Simulation summary

Crystal; Space group; Functional; Remark; Result
Bi1 Na1 Se2; P4/mmm; r2SCAN; doubtful: it includes the strain energy of another functional's geometry; energy relative to the R-3m order 113.6 meV/atom
InAlN2; Cm; PET-OMat-S (machine-learned potential); -; volume 13 Å³/atom